First-principles data

r2SCAN+U+rVV10 gives Ba₂S₃ in I4₁md a magnetic moment of 0.00 μB per atom.
harmonic phonons in HSE06 (as a correction to r2SCAN's, with PBEsol+U's Born charges) gives FeVMoO7 in P-1 a mean frequency of V's vibrations by HSE06 of 427 cm⁻¹.
r²SCAN gives the (021) surface of TaPt3 in Pmmn a surface energy of 2.21 J/m².
r²SCAN predicts that Ge₃Mn₅ in P6₃/mcm has a density of 7.30 g/cm³, an energy above competing phases of -32 meV/atom, a cohesive energy of 3.67 eV/atom and a states at Fermi level of 0.41 per eV per atom.
rev-vdW-DF2 predicts that BiCY₃ in Cmcm (spin polarization neglected) has a formation energy of -0.65 eV per atom.
r²SCAN predicts that the (0 2 1) surface plane of C₂V₅ in C2/m has a surface energy of 3.03 J/m².
r2SCAN0 gives C5A3 (pentacalcium trialuminate) a formation energy of -3.36 eV per atom.
r2SCAN+D4 predicts that Br₂GeY₂ in R-3m has a magnetic moment of 0.00 μB per atom.
r2SCAN0 predicts that alpha-hafnium tetrafluoride has an electronic permittivity of 2.43, a lowest optical vibration at Γ of 63 cm⁻¹ and a highest vibration at Γ, with the longitudinal shift of 662 cm⁻¹.
r²SCAN predicts that Ba₃BiO in Pm-3m has a volume of 32.3 Å³ per atom.
r²SCAN predicts that CoErTh in P2₁/m (remark: 4f moments left out) has a magnetic moment of 0.00 μB per atom.
r²SCAN predicts that ilmenite cadmium titanate in R-3 has a density of 5.85 g/cm³, an energy above competing phases of -27 meV/atom and a cohesive energy of 5.40 eV/atom. In the lab, it shows a density of 5.8 g/cm³ (ilmenite).
isotropic Eliashberg theory in r2SCAN gives Ca₂GaSi₃ in Imm2 a superconducting temperature by isotropic Eliashberg theory of 1.9 K.
r²SCAN predicts that the (1 1 0) surface plane of CuO₃Ta in C2/m has a surface energy of 0.75 J/m².
Boltzmann equation in r2SCAN+rVV10 predicts that ordered BeSe₀.₇₅S₀.₂₅ in P-4m2 has a share of the lattice thermal conductivity that is tunnelling between modes at 300 K by the Boltzmann equation in r2SCAN of 0.17 %, a ratio of the best direction's lattice thermal conductivity to the worst's at 300 K by the Boltzmann equation in r2SCAN of 1.50, a lattice thermal conductivity in its worst direction at 300 K by the Boltzmann equation in r2SCAN of 50.72 W/(m K), a mean width of the phonons, as a share of their frequency, at 300 K by the Boltzmann equation in r2SCAN of 0.24 %, a mean lattice thermal conductivity at 300 K by the Boltzmann equation in r2SCAN of 67.54 W/(m K) and a mean lattice thermal conductivity in r2SCAN with dispersion forces at 300 K in grains of 20 nm of 9.48 W/(m K).
GW (G₀W₀@r2SCAN) predicts that Bi₂O₁₂W₃ in P2₁/c (start: r²SCAN) has a calculated band gap of 4.97 eV.